Computed values

| Formula | Symmetry | System | Theory | Result |
|---|---|---|---|---|
| TlLaSe2 | R-3m | carriers: holes | PBEsol, with HSE06's band energies | μp along the axis of maximum hole mobility, from full matrix elements 110 cm²/(V s); basal-plane hole mobility (tetragonal, trigonal or hexagonal crystal) 85 cm²/(V s); c-axis hole mobility (tetragonal, trigonal or hexagonal crystal) 110 cm²/(V s); hole mobility weighted by the density-of-states effective mass to the power 3/2 17 cm²/(V s); hole momentum relaxation time 18 fs; abs(S) at nh = 10¹⁸ cm⁻³ (same model) 340 μV/K |
| InGa2Al2Sb5 | C2 | carriers: holes | PBEsol, with HSE06's band energies | μp along the axis of maximum hole mobility, from full matrix elements 740 cm²/(V s); weighted mobility of holes 210 cm²/(V s); hole momentum relaxation time 130 fs; abs(S) at nh = 10¹⁸ cm⁻³ (same model) 360 μV/K; acoustic scattering fraction of the p-type resistivity ρac/ρ (nearest 5%) 25 %; hole density-of-states effective mass (HSE06 bands) 0.45 m₀ |
| InAl3Sb4 | P3m1 | carriers: holes | PBEsol, with HSE06's band energies | μp along the axis of maximum hole mobility, from full matrix elements 880 cm²/(V s); basal-plane hole mobility (tetragonal, trigonal or hexagonal crystal) 880 cm²/(V s); c-axis hole mobility (tetragonal, trigonal or hexagonal crystal) 63 cm²/(V s); hole mobility weighted by the density-of-states effective mass to the power 3/2 130 cm²/(V s); hole momentum relaxation time 97 fs; abs(S) at nh = 10¹⁸ cm⁻³ (same model) 310 μV/K |
| boron nitride | P63/mmc | carriers: holes | PBEsol, with HSE06's band energies | μp along the axis of maximum hole mobility, from full matrix elements 150 cm²/(V s); basal-plane hole mobility (tetragonal, trigonal or hexagonal crystal) 150 cm²/(V s); c-axis hole mobility (tetragonal, trigonal or hexagonal crystal) 17 cm²/(V s); hole mobility weighted by the density-of-states effective mass to the power 3/2 2100 cm²/(V s); hole momentum relaxation time 99 fs; abs(S) at nh = 10¹⁸ cm⁻³ (same model) 700 μV/K |